First-principles data

aluminium oxide in R-3c, decohesion at a (01-12) layer of interstitial hydrogen atoms, corundum-structured, H coverage of the cleavage plane 2 per primitive (1×1) cell or 8.2 nm⁻², uncharged cell, cleaved at a 1.35 Å gap between atomic layers, O as the outer layer of each face
functional: r²SCAN+rVV10 on r²SCAN geometries
remark: not checked against measurements
change in unrelaxed cleavage energy per H atom with respect to the pristine crystal: -0.88 eV
critical stress σc for rigid cleavage, estimated at the r²SCAN peak-stress opening: 34.9 GPa
relative change in cohesive strength vs. the pure crystal (estimated at the r2SCAN peak-stress separation): -21.4 %

copper in Fm-3m, decohesion at a (111) layer of interstitial hydrogen atoms, 6.03 H atoms/nm² (1 per 3 primitive surface cells), charge-neutral supercell, cleaved between atomic layers 2.06 Å apart
functional: PBEsol on rescaled r²SCAN geometries
remark: not checked against measurements
change in unrelaxed cleavage energy per H atom with respect to the pristine crystal: -0.57 eV
critical stress σc for rigid cleavage, estimated at the r²SCAN peak-stress opening: 21.2 GPa
relative change in cohesive strength vs. the pure crystal (estimated at the r2SCAN peak-stress separation): -10.5 %

aluminium in Fm-3m, decohesion at a (111) layer of interstitial hydrogen atoms, 3.63 H atoms/nm² (1 per 4 primitive surface cells), charge-neutral supercell, cleaved between atomic layers 2.30 Å apart
functional: DFT (r2SCAN)
remark: not checked against measurements
change in unrelaxed cleavage energy per H atom with respect to the pristine crystal: -0.55 eV
ideal cleavage strength (rigid separation): 11.2 GPa
relative shift of the maximum traction from the pure-crystal value: -17.6 %

elemental silicon in Fd-3m, decohesion at a (111) layer of interstitial hydrogen atoms, 3.9 H atoms/nm² (1 per 2 primitive surface cells), charge-neutral supercell, cleaved between atomic layers 2.36 Å apart
functional: DFT (r2SCAN)
remark: not checked against measurements
change in unrelaxed cleavage energy per H atom with respect to the pristine crystal: -2.27 eV
ideal cleavage strength (rigid separation): 12.9 GPa
relative shift of the maximum traction from the pure-crystal value: -41.9 %